compound	space group	case	theory	result
molybdenite (molybdenum disulfide)	#194	at 1 GPa	B3PW91	calculated direct gap Eg,dir 2.761 eV
monoclinic MoPtS4	#10	at 2 GPa	rev-vdW-DF2	cell volume per atom 17.8 A^3/atom
rhombohedral GaIn2BiO6	#146	-	DFT-PBE	electron effective mass m* 1.07 mₑ
MgCd2CuO4	Amm2	-	SCAN	largest local magnetic moment (spin contribution) 0.677 Bohr magnetons